{"formula": "CuScZrSe4", "sg": "Imma", "xc": "r²SCAN", "nearest neighbours (Cu–Se) [Å]": 2.40, "nearest neighbours (Zr–Se) [Å]": 2.68, "nearest neighbours (Sc–Se) [Å]": 2.70}
{"formula": "Sr₂CuWO₆", "sg": "No. 139", "xc": "r2SCAN+U", "nearest neighbours (W–O) [Å]": 1.91, "nearest neighbours (Cu–O) [Å]": 1.96, "nearest neighbours (Sr–O) [Å]": 2.74}
{"formula": "Y₃Zr₃NiTe₂", "sg": "No. 189", "xc": "r²SCAN", "volume [Å³ per atom]": 24.2}
{"formula": "BaMo₆Se₈", "sg": "No. 148", "xc": "r²SCAN", "interband ε2 (3 eV)": 12, "interband ε2 (5 eV)": 12}
{"formula": "AuAlTe₂", "sg": "No. 9", "xc": "r2SCAN+rVV10", "calculated band gap [eV]": 1.15}
{"formula": "YHfCu6", "sg": "Pmm2", "xc": "r²SCAN", "nearest neighbours (Cu–Cu) [Å]": 2.46, "nearest neighbours (Hf–Cu) [Å]": 2.68, "nearest neighbours (Y–Cu) [Å]": 2.84}
{"formula": "Mg2AuGe", "sg": "P4/mmm", "xc": "r²SCAN", "unscreened plasma energy of free electrons [eV]": 8.91, "lowest plasmon [eV]": 14.11, "plasmonic quality −ε1/ε2 at 633 nm": 2.5, "sunlight absorbed by an opaque piece [%]": 18, "daylight through a 10 nm film [%]": 33, "width of hyperbolic range [eV]": 0.00}
{"formula": "PuPoO₄", "sg": "No. 141", "xc": "r2SCAN+U", "field gradient Vzz (Po) [×10²¹ V/m²]": -3.05, "field gradient's asymmetry (Po)": 0.61, "field gradient Vzz (O) [×10²¹ V/m²]": -3.68, "field gradient's asymmetry (O)": 0.99, "quadrupole coupling size (O) [MHz]": 2.28, "highest NQR line (O) [MHz]": 0.603}